DFT results

Calculations on NbVTi2O8 (C222) with r2SCAN yield a formation enthalpy of -3.1 eV per atom.
With LDA, we obtain for Sn8PtNi (C222) (remark: doubtful: it includes the strain energy of another functional's geometry) a formation enthalpy of -0.2 eV per atom.
With HSE06, we obtain for In3Ag5 (C2/m) (remark: doubtful: the cells may differ in a second way, such as a distortion that only some of them made, so their differences needn't come from the stated change) a formation enthalpy of 0.0 eV per atom.
With HSE06, we obtain for LaSeCl (Pnma) a formation enthalpy of -2.4 eV per atom.